Calculations on AlHMe2 adsorbed on Ru(0001), with a full layer of H in fcc hollows (adsorbed without dissociation, 0.99/nm²) with vdW-DF2 (remark: a bond of the surface opens) yield a shortest H-Ru bond length between adsorbate and surface of 1.72 Å.